[HSE] cassiterite (SnO₂), point defect Mn_Sn, charge -1, spin 2, about C2h symmetry, nucleus: Sn with 6 O at 2.01 to 2.09 Å, 3.16 Å from the atom with the most spin, mean of 2 alike (remark: the isotropic part lacks core polarization): smallest-magnitude ¹¹⁹Sn A-tensor principal component = -45.7 MHz, intermediate-magnitude principal value of the ¹¹⁹Sn hyperfine tensor = -46.5 MHz, principal ¹¹⁹Sn hyperfine coupling constant of largest magnitude = -50.7 MHz